DFT results

formula & space group & case & method & remark & result \\
\hline
CoSi$_{2}$ & Fm-3m, cubic & vacancy-mediated Pd diffusion, starting from Pd_Si + V_Si, lowest-energy pair with Pd moved to the Co site & r2SCAN & a structure wasn't relaxed in its final electronic state & Bader charge of Pd (at the transition state) -0.76 e; magnetic moment of Pd (at the transition state) 0 μB; relaxation volume (at the transition state) -3.7 Å³; shortest Pd-Si distance (at the transition state) 2.35 Å; shortest Pd-Co distance (at the transition state) 2.50 Å \\
RhSi & Pnma, orthorhombic & vacancy-mediated Pd diffusion, substitutional on the Rh site, paired with a Rh vacancy, b < a < c setting & r2SCAN & - & Bader charge of Pd (in the lowest state) -0.60 e; magnetic moment of Pd (in the lowest state) 0 μB; relaxation volume (in the lowest state) -4.1 Å³; shortest Pd-Si distance (in the lowest state) 2.42 Å; shortest Pd-Rh distance (in the lowest state) 2.82 Å \\
MoSi$_{2}$ & I4/mmm, tetragonal & (001) cleavage with Pd replacing Mo atoms at the fracture plane, C11b structure, 2.44 Pd per nm² or 1 per 4 primitive cells of the plane, neutral cell, cut between atomic planes 1.33 Å apart, with Si outermost on both sides, with Pd in the crystal before cleaving & r2SCAN & - & Bader charge of Pd -0.66 e; shortest Pd-Si distance 2.623 Å; expansion normal to the sheet 0.01 Å \\
W$_{2}$C & P-31m, trigonal & vacancy-mediated Pd diffusion, on the W sublattice, in a pair with one W vacancy & r2SCAN & - & Bader charge of Pd (at the transition state) -0.28 e; magnetic moment of Pd (at the transition state) 0 μB; relaxation volume (at the transition state) -2.8 Å³; shortest Pd-C distance (at the transition state) 2.21 Å; shortest Pd-W distance (at the transition state) 2.71 Å \\
clean (111) surface of palladium & - & surface Pd atom (bonded to 9 Pd, and to C of the adsorbate; 0.1 Å above the adsorbate-free surface's top heavy atom; one of 5 alike) beside reacted W(CO)6 (split into C5O5W (on Pd) and CO (on Pd)), areal coverage of 0.95 per square nanometer & r²SCAN on r²SCAN+rVV10 geometries & other products may be lower & Bader charge of Pd (ground state) 0.07 e; Bader charge of Pd (with the core hole, counting its charge) 0.26 e; range of the initial-state Pd 3d5/2 shifts over the like atoms (highest less lowest) 0.07 eV \\